When SrZnSeO₅ (C2/c, monoclinic) is calculated with PBEsol, the calculated band gap is 0.98 eV. We ran GW (G₀W₀@r2SCAN) on Cu3NbS3Se (R3m) and found that its calculated band gap is 2.47 eV. We ran HSE06 on Ir₈PdPt (P4/m, tetragonal) and found that its calculated band gap is 0.00 eV. When Ni2Ge2STe3 (R3m) (on the lattice of Pb2Ge2STe3) is calculated with r2SCAN+rVV10, the calculated band gap is 0.00 eV. We ran optB86b-vdW on Sr₂Fe₂OS₂Cl₂ (I4/mmm, tetragonal) (-2% [001] uniaxial strain) and found that its calculated band gap is 0.00 eV. When Zr2N2O (I4/mmm) (+1.6% biaxial strain in the (001) plane) is calculated with LDA, the calculated band gap is 1.36 eV. We ran r2SCANh on LiAlSe₂O₈ (C2/m, monoclinic) and found that its calculated band gap is 4.85 eV. When WNbSi₄ (P4/nmm, tetragonal) is calculated with HSE06, the calculated band gap is 0.00 eV.